First-principles data

crystal  theory  remark  hole barrier from the lower sheet into the upper [eV]
PbI2/MoO3 bilayer  r²SCAN+rVV10 with HSE06 band edges  unreliable, as it has next to no gap; this method failed a lab check: barrier for holes  -2.39
HfSSe/WSSe bilayer  r²SCAN+rVV10 with HSE06 band edges  this method failed a lab check: barrier for holes  0.944
ZrNBr on GaSe  r²SCAN+rVV10 with HSE06 band edges  this method failed a lab check: barrier for holes  0.661
PtO2/CdPSe3 bilayer  r²SCAN+rVV10 with HSE06 band edges  this method failed a lab check: barrier for holes  1.88
WSe2/MoSSe bilayer  r²SCAN+rVV10 with HSE06 band edges  this method failed a lab check: barrier for holes  -0.340
PtTeSe/MoSTe bilayer  r²SCAN+rVV10 with HSE06 band edges  unreliable, as it has next to no gap; this method failed a lab check: barrier for holes  0.670
MoS2 on PtS2  r²SCAN+rVV10 with HSE06 band edges  this method failed a lab check: barrier for holes  -0.645
phosphorene/MoTeS bilayer  r²SCAN+rVV10 with HSE06 band edges  this method failed a lab check: barrier for holes  -0.807
MoSSe/PtS2 bilayer  r²SCAN+rVV10 with HSE06 band edges  this method failed a lab check: barrier for holes  -1.24
PtSe2 on MoSTe  r²SCAN+rVV10 with HSE06 band edges  this method failed a lab check: barrier for holes  0.916
PtSTe/PtTe2 bilayer  r²SCAN+rVV10 with HSE06 band edges  this method failed a lab check: barrier for holes  0.507
PtSeS/PtSeTe bilayer  r²SCAN+rVV10 with HSE06 band edges  this method failed a lab check: barrier for holes  1.53
PtO2 on GaS  r²SCAN+rVV10 with HSE06 band edges  this method failed a lab check: barrier for holes  1.35